Computed values

| Compound | Case | Method | Remark | Result |
|---|---|---|---|---|
| (Si, Ti):ZrO2, antipolar orthorhombic Pbca, Si/(all cations) = 6.25%, Ti/(all cations) = 6.25% | relaxed lattice parameters and positions (zero stress), one Zr28Si2Ti2O64 SQS, no configurational averaging | r²SCAN+rVV10 | - | effective coordination of O atoms 3.1; average bond length lav of O 2.084 Å |
| initially bare Ag(111), after adsorbing 27.8 F per nm² | 0.86 nm² cell | r²SCAN+rVV10 | a rebuilt layer, which a real surface needn't reach | broken back-bond count per simulation cell 82 |
| V_O + H near the interface of amorphous Al2O3 on beta-Ga2O3(-201) | 3.1 Å into the a-Al2O3 from interface 1 | TASK | one site in one model; shallow levels aren't counted; the passivant doesn't stay bonded at the defect; includes a wider rearrangement of the stack; its depth differs with its charge | preferred charge state for Fermi level at VBM (β-Ga2O3) 3 e; thermodynamically stable charge state with Fermi level at the conduction band edge of β-Ga2O3 1 e |
| gas-phase silylation reaction MoOCl3 + Si2Cl6 → MoO(SiCl3)Cl2 + SiCl4 | - | transition-state theory with Eckart tunneling on ωB97M-V//ωB97X-D3(BJ) | not checked against measurements | common logarithm of the high-pressure limiting rate coefficient in cm³ molecule⁻¹ s⁻¹ at 100 °C -40.7; common logarithm of the high-pressure limiting rate coefficient in cm³ molecule⁻¹ s⁻¹ at 200 °C -35.6; common logarithm of the high-pressure limiting rate coefficient in cm³ molecule⁻¹ s⁻¹ at 300 °C -32.2; common logarithm of the high-pressure limiting rate coefficient in cm³ molecule⁻¹ s⁻¹ at 400 °C -29.8 |